formula & space group & system & functional & remark & result \\
\hline
tetragonal W2RhAl5 & P4/mmm, No. 123 & V_Al^× (next to 8 Al and 4 W), calculated in a cell of 32 atoms & HSE06 hybrid DFT & - & DOS near EF (about ±0.4 eV) 0.516 states/eV per atom \\
monoclinic Ta4Ti2SnPb & C2, No. 5 & - & SevenNet-0 (machine-learned potential) & - & incompressibility 152 GPa \\
orthorhombic Ga3Al2B3P8 & P222, No. 16 & V_B^× (site 3 of 3), calculated in a cell of 32 atoms & HSE06 hybrid DFT & - & calculated largest eigenvalue gap in the neighborhood of the Fermi level 0.595 eV; calculated HOMO-LUMO energy gap ΔEHL 0.000 eV \\
monoclinic ordered In0.6Ga0.4P0.2As0.8 & Cm, No. 8 & - & optPBE-vdW & doubtful: it includes the strain energy of another functional's geometry & formation energy per atom -0.25 eV atom⁻¹ \\